We ran DFT-r2SCAN on 2 F at a regular As–As bond near the interface of Al2O3 on GaAs(001) with an As-terminated surface (1.0 Å into the GaAs from interface 1, the upper As-terminated (001) face of GaAs against Al2O3) (remark: one site in one model; one charge is only metastable; the passivant doesn't stay bonded at the defect; the defect moves or rebonds away from this site; the same calculation in HSE06 missed its lab check) and found that its 0/-2 trap level above the GaAs valence band edge is -0.91 eV and its -1/-2 trap level above the GaAs valence band edge is -2.06 eV.
We ran DFT-HSE06 on the Ga_As substitutional defect near the HfO2/GaAs(110) interface (3.1 Å into the GaAs from interface 1, the upper (110) face of GaAs against HfO2, at a site bonded to 4 Ga) (remark: one site in one model; includes a wider rearrangement of the stack; not converged with the cell's size; this method missed its lab check) and found that its +2/0 trap level above the GaAs valence band edge is 0.19 eV, its E_CBM(GaAs) − ε(+2/0) is 1.06 eV, its Et − Ev (+2/0), a-HfO2 is 3.64 eV and its separation between the amorphous HfO2 conduction-band edge and the +2/0 trap level, EC − Et is 1.92 eV.